1. orthorhombic S5SbSc7 in Cmcm, face: (0 0 1): r²SCAN+rVV10, with faces that a learned potential relaxed and DFT didn't formation energy of a 5 nm particle, from slabs that a learned potential relaxed and DFT didn't -1.694 eV per atom
2. ilmenite-type NiMnO3 in R-3: r²SCAN, with faces that a learned potential relaxed and DFT didn't formation energy of a 5 nm particle, from slabs that a learned potential relaxed and DFT didn't -1.630 eV per atom
3. 3R-CuFeO2: r²SCAN+U, with faces that a learned potential relaxed and DFT didn't formation energy of a 5 nm particle, from slabs that a learned potential relaxed and DFT didn't -1.170 eV per atom
4. monoclinic AlGe2O7Tb in P21/c, face: (0 1 1): r²SCAN+rVV10, with faces that a learned potential relaxed and DFT didn't formation energy of a 5 nm particle, from slabs that a learned potential relaxed and DFT didn't -2.598 eV per atom
5. monoclinic Ga3InO6 in Cm: r²SCAN, with faces that a learned potential relaxed and DFT didn't formation energy of a 5 nm particle, from slabs that a learned potential relaxed and DFT didn't -1.888 eV per atom
6. orthorhombic S3Sc4 in Cmmm: r²SCAN, with faces that a learned potential relaxed and DFT didn't formation energy of a 5 nm particle, from slabs that a learned potential relaxed and DFT didn't -1.645 eV per atom
7. Li2HgSiSe4 in Pmn21: r²SCAN+rVV10, with faces that a learned potential relaxed and DFT didn't formation energy of a 5 nm particle, from slabs that a learned potential relaxed and DFT didn't -0.752 eV per atom
8. cubic N8ScZr6 in Fm-3m: r²SCAN, with faces that a learned potential relaxed and DFT didn't formation energy of a 5 nm particle, from slabs that a learned potential relaxed and DFT didn't -1.695 eV per atom
9. tetragonal Ni2Se2Tl in I4/mmm: r²SCAN, with faces that a learned potential relaxed and DFT didn't formation energy of a 5 nm particle, from slabs that a learned potential relaxed and DFT didn't -0.231 eV per atom
10. TaTc in Pm-3m: r²SCAN, with faces that a learned potential relaxed and DFT didn't formation energy of a 5 nm particle, from slabs that a learned potential relaxed and DFT didn't -0.102 eV per atom
11. MnCo5Ga4 in R-3m: r²SCAN, with faces that a learned potential relaxed and DFT didn't formation energy of a 5 nm particle, from slabs that a learned potential relaxed and DFT didn't -0.007 eV per atom
12. ScCo2Si2 in I4/mmm: r²SCAN, with faces that a learned potential relaxed and DFT didn't formation energy of a 5 nm particle, from slabs that a learned potential relaxed and DFT didn't -0.474 eV per atom
13. tetragonal Fe4Ti5V in P4/mmm: r²SCAN, with faces that a learned potential relaxed and DFT didn't formation energy of a 5 nm particle, from slabs that a learned potential relaxed and DFT didn't 0.121 eV per atom
14. tetragonal Ga2Ta3 in P4/mbm: r²SCAN, with faces that a learned potential relaxed and DFT didn't formation energy of a 5 nm particle, from slabs that a learned potential relaxed and DFT didn't -0.019 eV per atom
15. cubic Ca6S8Zr in Fm-3m: r²SCAN, with faces that a learned potential relaxed and DFT didn't formation energy of a 5 nm particle, from slabs that a learned potential relaxed and DFT didn't -2.204 eV per atom
16. tetragonal BiIn3Te2 in I4/mmm: r²SCAN+rVV10, with faces that a learned potential relaxed and DFT didn't formation energy of a 5 nm particle, from slabs that a learned potential relaxed and DFT didn't -0.169 eV per atom